When orthorhombic TiSi(110) on a cubic LuNiSb(110) substrate is calculated with r²SCAN+rVV10 with HSE06 band edges (remark: this method failed a lab check: a barrier's change between two metals on one substrate), the electron barrier is 0.230 eV and the hole barrier is 0.114 eV.
When P63/mmc ScTe(10-10) on I4/mcm TlSe(100) is calculated with r²SCAN+rVV10 with HSE06 band edges (remark: this method failed a lab check: a barrier's change between two metals on one substrate), the electron barrier is 0.258 eV and the hole barrier is 0.264 eV.